Computed values

When Bi3Sb3Y10 (P-62m) is calculated with r2SCAN+rVV10, the average Bader volume per Y atom is 20.4 Å3, the average Bader volume per Bi atom is 40.9 Å3 and the average Bader volume per Sb atom is 40.4 Å3.
We ran r2SCAN+U on ClKMoO5P (P4/nmm) and found that its me* is 10.00 m_e.